Computed values

ωB97M-V/SMD//B3LYP-D4 with no outer waters run on aqueous [Ge(C7H4O3)(OH)4]²⁻, octahedral, singlet, ligand bound by 1 carboxyl O and 1 phenolic O; ligand, in any protonation state: salicylate finished: intrinsic atomic orbital charge on Ge = 1.66 e, intrinsic atomic orbital charge on the salicylate ligand = -1.35 e, mean intrinsic atomic orbital charge per hydroxide ligand = -0.58 e, intrinsic atomic orbital charge on the most positive H = 0.380 e
HSE06 run on diamond-cubic Ge, P–vacancy defect pair (P_Ge–Vac_Ge), at the measured lattice, charge 0, spin 1/2, about Cs symmetry, nucleus: Ge with 4 Ge at 2.44 to 2.49 Å, 5.86 Å from the atom with the most spin, mean of 2 alike (remark: probably depends on the cell's size; sensitive to the k-mesh) finished: net spin on the atom (in its Voronoi cell) = 0.037 electrons, net s spin on the atom (in its PAW sphere) = 0.003 electrons, net p spin on the atom (in its PAW sphere) = 0.021 electrons
r2SCAN+rVV10 run on Q³ α-cristobalite SiO2(101) surface (4.9 SiOH nm⁻²), gain peak (mostly the antisymmetric deformation of CH3 bonded to Si) in the infrared difference spectrum (after less before, reacting groups only, field normal to the surface, 20 cm-1 line width) of the step O-H* + SiMe3(OMe) → O-SiMe2(OMe)* + CH4, computational cell 1.6 nm² in area (remark: such values missed their lab check in r2SCAN+rVV10; the product may have lower forms) finished: harmonic wavenumber = 1444 cm-1
RPBE on rescaled r2SCAN geometries run on tetragonal Pt2 Si1 in I4/mmm, free-standing (112) nanofilm (thickness 0.2 nm), 1 monolayer finished: density of states at the Fermi level = 0.428 states/(eV atom)
DD-PBE0 on HSE06 geometries run on hexagonal La2O3 in P-3m1, N–Si defect pair (N_O–Si_La), charge -1, spin 1/2, on the O site with 4 La at a mean 2.39 Å, about C1 symmetry, nucleus: La with 7 O at 2.32 to 2.79 Å, 3.86 Å from the atom with the most spin (remark: this charge is never the stable one; the cell is far too small for this state) finished: net spin on the atom (in its Voronoi cell) = 0.005 electrons
rev-vdW-DF2//r2SCAN+rVV10 run on a-Si3N4 with coverages of 4.3 nm⁻² for F and 4.3 nm⁻² for NH, etch step (*N)2SiF2 + H(g) → (*N)SiF2• + *NH (H• breaking the Si-N back bond, from the N side; once the site has reacted with 1 HF), site with one Si initially coordinated to two F (1.58, 1.58 Å) and two N (1.72, 1.74 Å), cleavage of its 1.74 Å bond, 1.16 nm² surface cell (remark: r2SCAN+rVV10 missed its lab check on barriers; a lower path may exist; its edge-sharing tetrahedra may be unusually reactive; one patch of a glass that a learned potential made; one site of one small amorphous model; semilocal DFT tends to lower or remove radicals' barriers; the surface is metastable, as it has a lower form) finished: activation barrier (from the adsorbed state) = 1.03 eV, transition-state energy (relative to the separated reactants) = 0.90 eV, reverse barrier = 1.41 eV, overall barrier (largest rise from any state to a later one) = 1.03 eV
HSE06 on r2SCAN geometries run on amorphous Ga-Zn oxide (Ga:Zn = 1:2), O atom (bonded to 1 Ga and 2 Zn; 3.27 Å from the defect) at an O vacancy holding one H (charge -1; as H on metal; the missing O was bonded to 1 Ga and 2 Zn; nearest metals Zn at 1.4 Å, Ga at 1.6 Å, Zn at 2.3 Å, Zn at 3.2 Å and Zn at 3.3 Å) (remark: such values missed their lab check; a learned potential made the glass; metals trap two of the electrons, and in HSE06 such forms are almost never as stable as charge +1) finished: quadrupole coupling C_Q of ¹⁷O = 3.16 MHz
HISS run on an O vacancy with added H near the interface of amorphous Al2O3 on β-Ga2O3(-201), 3.1 Å into the amorphous Al2O3 from interface 1 (remark: one site in one model; a lower structure may be missing; the passivant doesn't stay bonded at the defect; not checked against measurements) finished: binding energy (positive if bound) relative to a free H atom (charge +2 before and after) = 0.27 eV
PBEsol ΔSCF on r2SCAN+rVV10 geometries run on hydroxylated α-Al2O3(1-102), with 4.1 terminal OH and 4.1 bridging OH per nm², Hf atom (bonded to 4 Cl, and to 3 O of the surface) of intact adsorbed HfCl4, coverage 0.82 per nm² (remark: its lab check passed, but had no case like this; its calibration, in a metal, may not carry over; a bond of the surface opens; less sure for a transition metal in a compound) finished: core-level Hf 4f7/2 binding energy (from the vacuum level of the adsorbate-free surface, calibrated to one measured line) = 21.60 eV
r2SCAN run on polar Pca2₁ HfO2 with cation-site Al and anion-site H fractions of 6.25% and 3.12% respectively, zero external stress, one special quasi-random Hf30Al2O62H2 cell, domain-wall-free switching with interchange of the spacer and polar layers (remark: not checked against measurements) finished: energy of the reversed state relative to the start, with the dopants left in place = 35.7 meV per formula unit, spontaneous polarization (half the charge switched along c) = 45.5 μC/cm²
r2SCAN run on θ-CuAl2(001)/WC-type TaN(0001) coincidence interface with Al and N terminations respectively, Cu on an Al site, antisite occupying an Al site 2.7 Å from the interface plane, one per 1.08 nm², surface cells matched 3:15, rotated by 15°, TaN strained 0.1% and -3.7% (remark: not checked against measurements; an idealized interface, with no sites tried inside the TaN) finished: segregation energy from a substitutional site in bulk CuAl2 (negative if bound) = -0.51 eV
binary-encounter-Bethe (BEB) theory on G0W0 levels//ωB97X-D3(BJ) run on gaseous VO, name: vanadium monoxide (remark: not checked against measurements) finished: total electron-impact ionization cross section at 8 eV = 0.0967 Å², total electron-impact ionization cross section at 10 eV = 0.535 Å², total electron-impact ionization cross section at 12 eV = 0.981 Å², total electron-impact ionization cross section at 15 eV = 1.97 Å², total electron-impact ionization cross section at 20 eV = 3.26 Å², total electron-impact ionization cross section at 30 eV = 4.76 Å²
DD-r2SCAN run on Si-I, Al–B defect pair (Al_Si–B_Si), spin magnetic moments of 0 and 1 μB in charge states 0 and -1, respectively finished: mass-weighted displacement ΔQ between the charge states (0/-1) = 0.51 amu^½ Å, largest displacement of an atom between the charge states (0/-1) = 0.07 Å
harmonic transition-state theory on RPBE//rev-vdW-DF2 run on HI(a) → H(a) + I(a) on the Ru(0001) surface predosed with chlorine to a coverage of 6.9 atoms/nm², slab area 1.02 × 10⁻¹⁴ cm² per cell (remark: any barrier to entering the layer is left out) finished: log10 of the reaction probability per collision from the gas (300 °C, if the layer doesn't block it) = -9.6
LAK ΔSCF on r2SCAN geometries run on amorphous Ga-Zn oxide (Ga:Zn = 1:5), O atom (neighbours Ga at 1.83 Å (which has 4 O), Zn at 1.92 Å (4 O), Zn at 2.03 Å (4 O), Zn at 2.14 Å (3 O); 2.46 Å from the defect) at an O vacancy (charge 0; the missing O was bonded to 1 Ga and 2 Zn; nearest metals Zn at 1.6 Å, Zn at 1.6 Å, Ga at 2.4 Å, Zn at 2.7 Å and Zn at 2.8 Å) (remark: not checked against measurements; a learned potential made the glass) finished: core-level O 1s binding-energy shift (relative to its element's mean in the defect-free film) = 0.59 eV
RPBE//rev-vdW-DF2 run on rearrangement of Hf(NH2)I3* into Hf(HI)(NH)I2* on the Hf/N termination of HfN(100) (remark: this method puts whole depositions too far uphill) finished: reaction energy (each species adsorbed separately) = 2.17 eV
r2SCAN-D4//ωB97X-D3(BJ) run on Ti(CH3)2Cl2 + Al(CH3)3 → Ti(CH3)3Cl + Al(CH3)2Cl (gas-phase ligand exchange) (remark: not checked against measurements; a lower saddle may exist) finished: transition-state enthalpy at 298 K (relative to the separated reactants, singlet path, step 1 of 2) = -26.8 kJ/mol
G0W0@ωB97X-D3(BJ)//ωB97X-D3(BJ) run on gaseous ScH(iPr)2, name: hydridodiisopropylscandium (remark: not checked against measurements) finished: binding energy of occupied level 13 (counted from the highest, with levels of like energy grouped) = 24.6 eV, binding energy of occupied level 14 (counted from the highest, with levels of like energy grouped) = 37.4 eV
r2SCAN run on amorphous mixed oxide of indium, gallium and zinc in the atomic proportions 1:2:1, O atom (bonded to 3 Ga and 1 Zn at 1.91 to 2.08 Å), quenched sample no. 5, free of defects (remark: such values missed their lab check; a learned potential made the glass) finished: quadrupole coupling C_Q of ¹⁷O = -2.13 MHz, field-gradient asymmetry η = 0.42
r2SCAN run on amorphous mixed oxide of indium, gallium and zinc in the atomic proportions 2:1:3, Zn atom (bonded to 4 O; 3.78 Å from the defect) at an O vacancy (charge +2; the missing O was bonded to 1 In, 1 Ga and 2 Zn; nearest metals Zn at 2.1 Å, Zn at 2.3 Å, In at 2.4 Å, Ga at 2.4 Å and Zn at 3.3 Å) (remark: such values missed their lab check; a learned potential made the glass) finished: quadrupole coupling C_Q of ⁶⁷Zn = 23.6 MHz, field-gradient asymmetry η = 0.64
binary-encounter-Bethe (BEB) theory on G0W0 levels//ωB97X-D3(BJ) run on gaseous Ag(C2H4), name: (ethylene)silver (remark: not checked against measurements) finished: total electron-impact ionization cross section at 50 eV = 11.6 Å², total electron-impact ionization cross section at 70 eV = 12.1 Å², total electron-impact ionization cross section at 100 eV = 11.8 Å², total electron-impact ionization cross section at 200 eV = 9.52 Å², total electron-impact ionization cross section at 500 eV = 5.75 Å², total electron-impact ionization cross section at 1000 eV = 3.53 Å²
r2SCAN+rVV10//rev-vdW-DF2 run on reaction SiH3N(CH3)2* → SiH2N(CH3)2* + H* on Si-terminated CoSi2(111) precovered with 2.7 Me-amd per nm², 1.49 nm² cell, Me-amd: N,N'-dimethylacetamidinate (remark: the same calculation in rev-vdW-DF2 missed its lab check on clean surfaces' barriers; the layer has a lower arrangement that the search missed; the clean surface was searched harder than the layer; it binds differently on the clean surface; the clean surface's cell may differ in width; the clean surface's value is doubtful) finished: energy of the transition state less that on the clean surface, both relative to the gas = 0.97 eV
r2SCAN+rVV10//rev-vdW-DF2 run on cleavage of WOCl4* into WOCl3* + Cl* on a tetragonal WSi2(112) slab terminated by Si and pre-covered by 3.2 N(CH3)2 per nm², slab area 1.24 × 10⁻¹⁴ cm² per cell (remark: the same calculation in rev-vdW-DF2 missed its lab check on clean surfaces' barriers; the layer rearranges into a higher form than its reference, and a lower one may exist; any barrier to entering the layer is left out) finished: energy of the transition state relative to the gas-phase reactant = -1.42 eV
transition-state theory with Eckart tunneling on ωB97M-V//ωB97X-D3(BJ) run on gas-phase abstraction Rh(MeCp)(chd) + Cl → Rh(cyclo[CH2CHCHCHCHCH])(MeCp) + HCl, chd: 1,3-cyclohexadiene (remark: not checked against measurements; in ωB97M-V at 300 °C it's limited by collisions, so only an upper bound; overstated, as the saddle lies below the reactants) finished: log10 of the reaction probability per collision (100 °C, high-pressure limit) = 0.0, log10 of the reaction probability per collision (200 °C, high-pressure limit) = 0.0, log10 of the reaction probability per collision (300 °C, high-pressure limit) = 0.0, log10 of the reaction probability per collision (400 °C, high-pressure limit) = 0.0
r2SCAN with HSE06 band edges run on hafnon (HfSiO4), Pb incorporated on the Hf sublattice (Pb_Hf), optimal growth conditions for doping, Pb at -1.69 eV and Hf at -9.45 eV on a chemical-potential scale where the pure elements are 0 (remark: not checked against measurements) finished: formation energy with Fermi level at valence band top (charge 0) = 1.81 eV, formation energy with Fermi level at valence band top (charge -1) = 5.35 eV, formation energy with Fermi level at valence band top (charge -2) = 9.04 eV, formation energy with Fermi level in mid gap = 1.72 eV
HSE06 run on Si dangling bond (backed by three O) with added SH near the interface of nitrided SiO2 on Si(001), z = 5.9 Å into amorphous SiO2, with z = 0 at interface 1 (remark: one site in one model; the site was built around H, so may be tight; a lower structure may be missing; not checked against measurements) finished: passivation reaction energy (negative if exothermic) exchanging atoms with orthorhombic S8 and H2 molecules (Fermi level at mid-gap of Si) = -0.96 eV, passivation reaction energy (negative if exothermic) from H2S, releasing 1/2 H2 (Fermi level at mid-gap of Si) = -0.53 eV
RPBE run on Ta diffusion along the Σ9 (114)[1-10] STGB in bcc Mo (remark: the same calculation in r2SCAN missed its lab check; may depend on the cell's width) finished: migration barrier of the Ta interstitial or interstitialcy (along [1-10]) = 1.89 eV
r2SCAN ΔSCF on r2SCAN+rVV10 geometries run on AlN(10-10), with one F on each top Al and one H on each top N, Cl atom (bonded to Mo; accepting 2 H bonds from N; one of 2 alike) of intact adsorbed MoO2Cl2, coverage 1.08 per nm² (remark: its lab check passed, but had no case like this) finished: core-level Cl 2p3/2 binding energy (from the vacuum level of the adsorbate-free surface, calibrated to one measured line) = 204.77 eV
RPBE run on a Ge dangling bond (backed by three Ge) near the interface of GeO2 on Ge(001), 0.9 Å into the Ge from interface 1, total charge 0, reaction: Ge• + HCl → Ge-Cl + H (remark: one path at one site in one model; an end point may not be fully relaxed; may include a change elsewhere in the stack; not checked against measurements) finished: forward barrier = 1.69 eV, reverse barrier = 0.25 eV, reaction energy (final less initial state) = 1.43 eV
ωB97M-V//ωB97X-D3(BJ) run on gas-phase dissociative electron attachment e⁻ + BMe2(Me-amd) → BMe2⁻ + Me-amd, Me-amd: N,N'-dimethylacetamidinato (remark: not checked against measurements) finished: thermochemical threshold energy at 0 K = 5.10 eV
HSE06 run on baddeleyite (ZrO2), Sn incorporated on the Zr sublattice (Sn_Zr), charge -1, spin 1/2, about C1 symmetry, nucleus: O with 3 Zr at 2.12 to 2.21 Å, 2.53 Å from the atom with the most spin (remark: this charge is never the stable one) finished: principal ¹⁷O hyperfine value (smallest in size) = -26.4 MHz, principal ¹⁷O hyperfine value (middle in size) = -26.5 MHz, principal ¹⁷O hyperfine value (largest in size) = -42.5 MHz, core-polarization part of the isotropic ¹⁷O hyperfine coupling = 3.78 MHz
r2SCAN on HSE06 geometries run on monoclinic HfO2 in P21/c, Te on O's site, charge -1, spin 1/2, on the O site with 3 Hf at a mean 2.08 Å, about C1 symmetry, nucleus: O with 4 Hf at 2.10 to 2.27 Å, 2.1 Å from the atom with the most spin (remark: in a test radical the isotropic part was over 25% off the all-electron value) finished: isotropic ¹⁷O hyperfine coupling a = -3.45 MHz, axial ¹⁷O hyperfine coupling b (A∥ = a + 2b) = -6.41 MHz